We ran PET-MAD-S 1.6+D3(BJ) (machine-learned potential) on the (10-11) surface of WN2 [P6422] (7.9 Å film) and found that its surface formation energy is 1.60 J m-2. We ran MACE-MPA-0 (machine-learned potential) on a (11-20)-oriented surface of trigonal Be1 Hg1 Mg1 S3 [No. 156] (slab thickness = 5.8 Å) and found that its surface formation energy is 0.27 J m-2. When a (100)-oriented surface of tetragonal Cu2 Si2 Y1 [No. 139] (slab thickness = 3.9 Å) is calculated with DFT-PBEsol, the DOS within ~0.2 eV of E_F is 0.383 states/eV per atom. We ran DFT-PBEsol on the neutral point defect P_i in triclinic Cu2 Mg1 O8 P2 [No. 1] (supercell size: 26 atoms) (remark: doubtful: the moment doesn't fit the electron count, so bands are partly filled on this k-mesh) and found that its M_tot per cell is 1.284 μ_B and its maximum atom-resolved spin moment is 0.436 μ_B. We ran MACE-MPA-0 (machine-learned potential) on a (001)-oriented surface of orthorhombic Nb1 Ni2 [No. 63] (slab thickness = 11.0 Å) and found that its surface formation energy is 1.98 J m-2. We ran r²SCAN+rVV10 on tetragonal In1 N1 Sc2 Y1 [No. 123] (remark: doubtful: it includes the strain energy of another functional's geometry) and found that its Sc3InN–Y3InN mixing energy (Pm-3m endmembers as reference) is 29.78 meV/atom. When a (100)-oriented surface of monoclinic Fe2 Mn1 Ni3 [No. 12] (slab thickness = 14.9 Å) is calculated with r²SCAN+rVV10 (remark: doubtful: it includes the strain energy of another functional's geometry), the surface formation energy is 2.57 J m-2. When a (11-20)-oriented surface of hexagonal Au1 C2 Cr4 Ge1 [No. 187] (slab thickness = 7.2 Å) is calculated with MACE-MPA-0 (machine-learned potential), the surface formation energy is 1.91 J m-2.